Simulation summary

HISS gives the (110) surface of PdCrO4 (I41md) (8.9 Å film) a net magnetic moment of 0.17 μB/atom.

N12 predicts that Co10Ni3Pt3 (Imm2) has a net magnetic moment of 1.21 μB/atom.

PBEsol gives Cr2Cu2SbS6 (C2/m) a net magnetic moment of 0.45 μB/atom.

PBEsol gives a (11-20)-oriented surface of CsMnVCl6 (P312) (12.6 Å thick layer) a net magnetic moment of 0.78 μB/atom.